{"compound": "BaAuSeF", "space_group": "Cmme, No. 67", "method": "r2SCAN+rVV10", "orientation-averaged dn/dp [10⁻³ per GPa]": 18.42, "largest stress-optical coefficient [per TPa]": 49.04, "maximum acousto-optical figure of merit n⁶p²/(ρv³) for longitudinal sound waves [10⁻¹⁵ s³/kg]": 142.95, "max. Brillouin FOM (n⁷p²/ρv) [10⁻⁹ m² s/kg]": 1332}
{"compound": "NaScF4", "space_group": "P4/nbm", "method": "DFT (PBEsol)", "magnetization M [μ_B/atom]": 0.00}